Simulation summary

With ωB97X-D3(BJ), we obtain for gaseous GeMe2(NH2) (name: amidodimethylgermanium) a Hirshfeld atomic charge of Ge of 0.29 e, a charge per CH3 ligand (Hirshfeld) of -0.09 e, a stockholder (Hirshfeld) charge on the amido ligand of -0.11 e, a Hirshfeld N_α − N_β for the Ge atom of 0.65, a Hirshfeld spin population of each methyl group bound to the central atom of 0.1 and an amido ligand spin population (Hirshfeld) of 0.14.
Calculations on the reaction O-H* + GaMe3 → O-GaMe2* + CH4 (GaMe3 = trimethylgallium) at a full inhibitor layer of aniline (bound by aniline + OH* → C6H6N* + H2O; 4.5 per nm²), less one molecule per cell, on OH-terminated amorphous Al2O3 (7.2 OH nm⁻²) (1.11 nm² supercell) with optB88-vdW//r2SCAN+rVV10 (remark: not checked against measurements; a higher saddle may lie on the way; one patch of a glass that a learned potential made; the slab has a lower form) yield a transition-state energy relative to the separated reactants of 0.32 eV, a ΔE‡ (from the adsorbed state) of 1.34 eV and a transition-state destabilization by the inhibitor (positive if raised), inhibited minus uninhibited surface at their respective best sites of 1.17 eV.
With r2SCAN on r2SCAN+rVV10 geometries, we obtain for a free-standing (101) slab of tetragonal (P42/nmc) Hf0.5Zr0.5O2 with 3 cation layers (indexed with a = 3.6 Å, b = 3.6 Å, c = 5.2 Å, alternating Hf/Zr layers, no adsorbates) (remark: not checked against measurements; it may have no barrier to the lower form; only metastable) a surface energy γ (mean of both faces) of 1.3 J m-2, an energy measured from that of the bulk P21/c monoclinic structure of 707.5 meV per cation and a vacuum-level difference ΔE_vac between the two sides (absolute value) of 0.04 eV.
Calculations on Au incorporated on the Ge sublattice in GeSi3 (space group P-4m2, no. 115) (ordered alloy) with r2SCAN with HSE06 band edges (remark: this method missed its lab check) yield a highest stable defect charge state of 1 e and a lowest stable charge state q of -1 e.
With r2SCAN+rVV10, we obtain for the 180-degree domain wall lying in (100) in ferroelectric Pca21 HfO2 (with the tetragonal pattern reversed and the polar layers in register) (remark: not checked against measurements) a calculated band gap (of a single domain, on the supercell's k-mesh) of 5.0 eV, a calculated band gap (with the walls, on the supercell's k-mesh) of 5.0 eV, a ΔE_VBM relative to a single domain of -0.03 eV and a conduction band offset relative to a single domain of -0.02 eV.
With PBEsol, we obtain for the Al vacancy on Al/Ru-terminated CsCl-type RuAl(211) (ideal cut) (remark: not checked against measurements; its lowest form is Ru vacancy plus Ru on Al's site; this ideal face wouldn't be stable in equilibrium; uses lower magnetic states in which it wasn't relaxed) an effective energy of formation at 300 °C with respect to the bulk stoichiometric crystal of 0.17 eV.
With transition-state theory on rev-vdW-DF2//r2SCAN+rVV10, we obtain for the reaction O-H* + MoF6 → O-MoF5* + HF at a full inhibitor layer of acetic acid (bound by AcOH + OH* → C2H3O2* + H2O; 3.4 per nm²) on OH-terminated amorphous SiO2 (4.1 OH nm⁻²) (in-plane cell area 1.45 nm², pressure of the gas 10 Pa) (remark: not checked against measurements; one patch of a glass that a learned potential made; the slab has a lower form; with estimated vibrations) a decadic logarithm of the rate coefficient in s⁻¹ for reaction out of the adsorbed state at 400 °C of -2.3.
With r²SCAN, we obtain for the (110) surface plane of NbAl3 (space group I4/mmm, no. 139) (D022 structure, 16.3 Å slab, relaxed in the 1×1 cell, cut between atomic planes 1.35 Å apart, with Al outermost on one side and Nb and Al on the other) (remark: r2SCAN probably overstates the clean faces' magnetism) a work function (on the side cut with Al outermost) of 4.0 eV and a work function (on the side cut with Nb and Al outermost) of 4.4 eV.